Within r2SCAN, ScTiRu₂ (Fm3̄m, No. 225) is found to have a reflectivity (450 nm) of 52 %, a reflectivity (550 nm) of 52 %, a reflectivity (633 nm) of 55 % and a reflectivity (650 nm) of 55 %.